Simulation summary

Calculations on an As atom (bonded to 4 Ta of the surface) of reacted AsH3 (split into As (on Ta) and 3 × H (on Ta)) on pristine tantalum (110) substrate (coverage 0.81 per nm²) with PBEsol ΔSCF on r²SCAN+rVV10 geometries (remark: its lab check passed, but had no case like this; its calibration, in a metal, may not carry over; other products may be lower) yield an As 3d5/2 BE (vs. E_F, one-point calibration to experiment) of 39.89 eV.
Calculations on an As atom (bonded to 3 H, and to Ga of the surface) of intact adsorbed AsH3 on pristine GaN (10-10) facet (coverage 1.01 per nm²) with HSE06 ΔSCF on r²SCAN+rVV10 geometries (remark: its lab check passed, but had no case like this; its calibration, in a metal, may not carry over) yield an As 3d5/2 core-level binding energy (CLBE, from the surface's pre-adsorption vacuum level, aligned to one measured peak) of 48.60 eV.
With PBEsol ΔSCF on r²SCAN+rVV10 geometries, we obtain for a surface As atom (bonded to 2 Ga and In, and to O of the adsorbate; 0.5 Å below the adsorbate-free surface's top heavy atom) beside reacted H2O2 (split into OH (on As) and OH (on Ga)) on bare In0.5Ga0.5As(110) (coverage 0.69 per nm²) (remark: its lab check passed, but had no case like this; the alloy is an ordered stand-in; its calibration, in a metal, may not carry over; other products may be lower) an As 3d5/2 core-level binding energy (CLBE, from the surface's pre-adsorption vacuum level, aligned to one measured peak) of 46.65 eV.
With r²SCAN ΔSCF on r²SCAN+rVV10 geometries, we obtain for an As atom (bonded to 3 H, and to Si of the surface) of intact adsorbed AsH3 on bare Si0.5Ge0.5(100), with buckled dimers (p(2×2)) (coverage 0.82 per nm²) (remark: its lab check passed, but had no case like this; one random arrangement of the alloy; its calibration, in a metal, may not carry over; at best metastable, as a reacted form is lower) an As 3d5/2 core-level binding energy (CLBE, from the surface's pre-adsorption vacuum level, aligned to one measured peak) of 48.49 eV.